Simulation summary

formula & space group & functional & a-axis length [Å] & c-axis lattice parameter [Å] \\
\hline
SnSi$_{5}$ & P3m1, #156 & r²SCAN & 3.979 & 9.769 \\